First-principles data

When YScInN3 in #107 is calculated with DFT-PBEsol, the elastic Debye temperature is 592.3 K.